Mo2SBr2 (space group Cmcm) was studied in r²SCAN+rVV10, where its energy separation between the highest and second-highest valence bands at the VBM k-point equals 0.62 eV, its minimum energy separation to the next conduction band for states near the CBM equals 0.10 eV, its closest approach in energy of the top valence band to the next lower band around the VBM equals 0.46 eV, its splitting between the spin-up and spin-down conduction band minima equals 0.00 eV, its depth of the highest opposite-spin valence state below the valence band maximum equals 0.00 eV and its average in-plane hole effective mass equals 0.45 m_0. Within r²SCAN, RbMnSb (space group P4/nmm, #129) is found to have an energy separation between the highest and second-highest valence bands at the VBM k-point of 0.00 eV, a minimum energy separation to the next conduction band for states near the CBM of 0.00 eV and a closest approach in energy of the top valence band to the next lower band around the VBM of 0.00 eV. Within r²SCAN, ScOCl (space group R-3m, #166) is found to have an energy separation between the highest and second-highest valence bands at the VBM k-point of 0.25 eV, a minimum energy separation to the next conduction band for states near the CBM of 0.78 eV, a closest approach in energy of the top valence band to the next lower band around the VBM of 0.12 eV, a larger of the average electron and hole effective masses in r2SCAN of 2.31 m_0 and a max(me*, mh*)/min(me*, mh*) from r2SCAN mean effective masses of 1.40. Within r²SCAN, FeSe (space group P4/nmm, #129) is found to have an energy separation between the highest and second-highest valence bands at the VBM k-point of 1.01 eV, a minimum energy separation to the next conduction band for states near the CBM of 0.00 eV and a closest approach in energy of the top valence band to the next lower band around the VBM of 0.77 eV. Within r²SCAN+rVV10, RuBi4I2 (space group I4/m, #87) is found to have an energy separation between the highest and second-highest valence bands at the VBM k-point of 0.64 eV, a minimum energy separation to the next conduction band for states near the CBM of 0.00 eV, a closest approach in energy of the top valence band to the next lower band around the VBM of 0.15 eV, an average effective mass of the heavier carrier of 3.46 m_0 and a contrast in directionality between electrons and holes of 8.4. mackinawite (FeS) was studied in r²SCAN, where its energy separation between the highest and second-highest valence bands at the VBM k-point equals 0.67 eV. 3R-ZrCl2 was studied in r²SCAN+rVV10, where its energy separation between the highest and second-highest valence bands at the VBM k-point equals 3.00 eV, its minimum energy separation to the next conduction band for states near the CBM equals 0.53 eV, its closest approach in energy of the top valence band to the next lower band around the VBM equals 3.00 eV and its average effective mass of the heavier carrier equals 0.86 m_0. RbMnAs (space group P4/nmm, #129) was studied in r²SCAN+rVV10, where its energy separation between the highest and second-highest valence bands at the VBM k-point equals 0.00 eV, its minimum energy separation to the next conduction band for states near the CBM equals 0.16 eV and its closest approach in energy of the top valence band to the next lower band around the VBM equals 0.00 eV. InSn2I5 (space group I4/mcm, #140) was studied in r²SCAN+rVV10, where its energy separation between the highest and second-highest valence bands at the VBM k-point equals 0.25 eV, its minimum energy separation to the next conduction band for states near the CBM equals 0.61 eV and its closest approach in energy of the top valence band to the next lower band around the VBM equals 0.10 eV. NaPbSeBr (space group P4/nmm, #129) was studied in r²SCAN, where its energy separation between the highest and second-highest valence bands at the VBM k-point equals 0.49 eV, its minimum energy separation to the next conduction band for states near the CBM equals 0.00 eV, its closest approach in energy of the top valence band to the next lower band around the VBM equals 0.11 eV and its larger of the average electron and hole effective masses in r2SCAN equals 0.23 m_0. Within r²SCAN+rVV10, KMnP (space group P4/nmm) is found to have an energy separation between the highest and second-highest valence bands at the VBM k-point of 0.00 eV, a minimum energy separation to the next conduction band for states near the CBM of 0.00 eV and a closest approach in energy of the top valence band to the next lower band around the VBM of 0.00 eV. Within r²SCAN, Zn4In2O7 (space group P63/mmc, #194) is found to have an energy separation between the highest and second-highest valence bands at the VBM k-point of 0.00 eV, a minimum energy separation to the next conduction band for states near the CBM of 0.13 eV, a closest approach in energy of the top valence band to the next lower band around the VBM of 0.00 eV, a splitting between the spin-up and spin-down conduction band minima of 0.00 eV and a depth of the highest opposite-spin valence state below the valence band maximum of 0.00 eV.